Simulation summary

Si(100)-(2×1), with one F on each dimer atom, Hf atom (in C9H17HfN2; bonded to 2 N and 5 C, and to F of the surface) of reacted HfCp(NMe2)3 (split into C9H17FHfN2 (with F from the slab, with no bond to the surface) and C2H6N (on Si)), coverage 0.85 per nm² by r2SCAN ΔSCF on r2SCAN+rVV10 geometries (remark: not checked against measurements; other products may be lower; less sure for a transition metal in a compound) → Hf 4f7/2 binding energy shift with respect to Hf coordinated by 3 N and 5 C in gas-phase CpHf(NMe2)3 1.05 eV, initial-state part of the Hf 4f7/2 shift (relative to Hf bonded to 3 N and 5 C in gaseous HfCp(NMe2)3) 1.84 eV, final-state (screening) part of the Hf 4f7/2 shift (relative to Hf bonded to 3 N and 5 C in gaseous HfCp(NMe2)3) -0.79 eV
HfZrO4 in Cmmm, interstitial Au by r2SCAN with HSE06 band edges (remark: a lower state may be missing; spin-orbit coupling matters here, and is left out; less sure for a partly filled d or f shell; the carriers may be the host's own; the host's gap may be too narrow) → (3+/+) charge transition level above the VBM 1.77 eV, (3+/+) charge transition level below the CBM 3.53 eV, (+/-) charge transition level above the VBM 3.61 eV, (+/-) charge transition level below the CBM 1.69 eV
amorphous In-Zn mixed oxide with a molar In-to-Zn ratio of 5:1, O atom (bonded to 4 In; 3.84 Å from the defect) at an O vacancy holding two H (charge 0; as two H on metals; the missing O was bonded to 3 In; nearest metals In at 2.0 Å, In at 2.3 Å, In at 2.5 Å, Zn at 2.9 Å and In at 3.4 Å) by r2SCAN meta-GGA (remark: not checked against measurements; a learned potential made the glass; with the core hole its sign may differ) → O 1s BE shift (initial state only) vs. mean O BE of the defect-free film 0.14 eV, initial-state O 1s core-level binding energy shift relative to the same atom in the defect-free structure 0.00 eV
α-cristobalite SiO2(101) with 4.9 single silanols per nm², band of the Si-O stretch of O bonded to In and Si (one mode per cell) at the reacting site after the step In-O-H* + HfCl4 → In-O-HfCl3* + HCl (earlier: InMe3 binds at O-H and loses Me as CH4, then H2O replaces the grafted group's Me with OH, releasing CH4 (twice)), 1.6 nm² cell by DFT (PBEsol) (remark: another conformer than in r2SCAN+rVV10; the product may have lower forms) → bond length averaged over the stretching bonds 1.599 Å
a 3-atom Zn cluster on β-Si3N4(10-10) with 4.5 NH2 and 4.5 NH per nm², lowest heaped or upright form by r2SCAN+rVV10 (remark: may include a change of the surface itself) → d_min(Zn-Zn) in the cluster 2.61 Å, shortest adsorbate–N(surface) distance 2.17 Å, total Bader charge of the cluster -0.02 e, net spin magnetization of the cluster by Hirshfeld partitioning 0.0 Bohr magnetons, adhesion energy relative to the free cluster frozen in its supported geometry (positive = bound) 0.77 eV
cobalt cluster (n = 5) on a bare AlN(10-10) substrate, most stable three-dimensional or standing geometry by r2SCAN+rVV10 → d_min(Co-Co) in the cluster 2.26 Å, shortest adsorbate–N(surface) distance 2.01 Å, total Bader charge of the cluster -0.12 e, net spin magnetization of the cluster by Hirshfeld partitioning 10.8 Bohr magnetons, adhesion energy relative to the free cluster frozen in its supported geometry (positive = bound) 7.85 eV
an N vacancy with added O near the interface of Si3N4 on the polar faces of GaN, 1.4 Å into the amorphous Si3N4 from interface 2, the N face, (000-1), of GaN against Si3N4 by r2SCAN meta-GGA (remark: one site in one model; not checked against measurements) → O binding energy at fixed charge state q = +1 (free-atom reference, positive = bound) 7.82 eV, O binding energy at fixed charge state q = 0 (free-atom reference, positive = bound) 7.44 eV, O binding energy at fixed charge state q = -1 (free-atom reference, positive = bound) 8.20 eV, binding energy (BE) relative to gas-phase atomic O (EF − E_VBM = 0 in GaN, positive means bound) 7.82 eV, O binding energy Eb (free-atom reference, positive if bound, EF at GaN midgap) 7.82 eV, energy released on binding a free O atom with the Fermi level at the bottom of the GaN conduction band 8.20 eV
molybdenum in #229, randomly placed W atoms on Mo sites, defect-to-lattice-site ratio 25.0:100, frozen ions, orientationally averaged by LDA + Kubo-Greenwood on PBEsol geometries (remark: the extrapolation to zero broadening is over 20% unsure; spin-orbit coupling, which is left out, would probably raise it) → ρ0 0.99 uOhm cm, concentration-normalised residual resistivity of the defects 0.040 μΩ cm per % of sites
one Ar atom on free-standing monolayer 1H-MoS2 with a vacancy of one Mo and three of its S neighbours (cut from the upper face) by HSE06-D3(BJ) on r2SCAN+rVV10 geometries (remark: r2SCAN+rVV10 missed its lab check on the few such cases measured; the defect has reconstructed, with an atom moved to another site) → E_ads in the upper-side physisorption well (negative = bound) -0.159 eV, energy at the in-pore minimum relative to the free gas -0.195 eV, adsorption energy (in its physisorption well on the way out below, negative if bound) -0.201 eV
hydroxylated hexagonal La2O3(0001), with 10.0 OH per nm², band of the O-H stretch of weakly hydrogen-bonded OH bonded to three La (the higher in wavenumber of 2 such; one mode per cell) at the reacting site after the step O-HfCl3* + H2O → O-HfCl2(OH)* + HCl (earlier: HfCl4 binds at O-H and loses Cl as HCl), 1.2 nm² cell by r2SCAN+rVV10 (remark: such values missed their lab check in r2SCAN+rVV10; one of several forms of this termination; the product may have lower forms; rough for a hydrogen-bonded group) → anharmonic frequency (Morse estimate) 3543 cm^-1
reaction Rh(cod)Cp(g) + 23/2 O3(g) → Rh(s) + 13 CO2(g) + 17/2 H2O(g), cod: 1,5-cyclooctadiene by ωB97M-V with measured sublimation enthalpies (remark: this method missed its lab check) → change in enthalpy on reaction, ΔH, at 298 K -96.96 eV
gallium mononitride, point defect Si_N, q = -1 by HSE06 (partly with r2SCAN force constants) + T-matrix (remark: not checked against measurements; the defect's scattering is probably a little low; a charged defect's resonance can depend on the cell's size; the change in the bonds probably reaches beyond the atoms calculated) → lowest resonance frequency of phonon scattering from scattering phase shifts, sharp and broad resonances alike 4.0 THz
reaction CoH(PF3)4(g) + 2 SiH3N(CH3)2(g) → CoSi2(s) + 4 PF3(g) + 2 CH3NCH2(g) + 9/2 H2(g) by ωB97M(2) with measured sublimation enthalpies and rev-vdW-DF2's formation energy of the solid (remark: the same calculation in ωB97M-V missed its lab check) → change in enthalpy on reaction, ΔH, at 298 K 5.12 eV
copper in #225, randomly placed Ti atoms on Cu sites, defect-to-lattice-site ratio 12.0:100, frozen ions, orientationally averaged by PBEsol + Kubo-Greenwood → ρ0 114 uOhm cm, concentration-normalised residual resistivity of the defects 9.5 μΩ cm per % of sites
diffusion of the pair of substitutional B and a vacancy on Si sites along the coincidence interface of tetragonal MoSi2(110) with Ti-terminated TiN(111), 4:9 coincidence cell, rotation angle 0.1°, TiN strained by 0.9% and 0.6% by RPBE (remark: the same calculation in r2SCAN missed its lab check; an idealized interface) → defect segregation energy with respect to bulk MoSi2 (negative = bound) -1.57 eV
iridium monosilicide in #62, MnP prototype, b < a < c setting, pure shear stress on (101) along [010], other strains free to relax by r2SCAN meta-GGA (remark: not checked against measurements; approximate; only a few wavevectors were tested) → critical true stress σc (elastic instability occurs first) 11.2 GPa, critical engineering shear strain γc for the first lattice instability 16.8 %